First-principles data

compound; symmetry; system; theory; phonon-limited resistivity at 77 K from the Ziman formula (r2SCAN, including any spin-orbit correction) [μΩ-cm]
IrO3; R-3c, #167; -; the Boltzmann equation for a metal (r2SCAN, scaled by Ziman's formula, with PBEsol's spin-orbit correction); 2.92
ThHfN2; R-3m, #166; -; the Boltzmann equation for a metal (r2SCAN, scaled by Ziman's formula, with PBEsol's spin-orbit correction); 1.17
Hf4BN3; R-3m, #166; spin-orbit: if heavy; the Boltzmann equation for a metal (r2SCAN, scaled by Ziman's formula, with PBEsol's spin-orbit correction); 4.08
SrMg2Au4; I4/mmm, #139; -; the Boltzmann equation for a metal (r2SCAN, scaled by Ziman's formula, with PBEsol's spin-orbit correction); 2.75
Ta2N; P-3m1, #164; -; the Boltzmann equation for a metal (r2SCAN, scaled by Ziman's formula, with PBEsol's spin-orbit correction); 2.87
Hf2Mo2C3; R-3m, #166; spin-orbit: if heavy; the Boltzmann equation for a metal (r2SCAN, scaled by Ziman's formula, with PBEsol's spin-orbit correction); 3.64
ε-TaN; P-62m, #189; -; the Boltzmann equation for a metal (r2SCAN, scaled by Ziman's formula, with PBEsol's spin-orbit correction); 1.25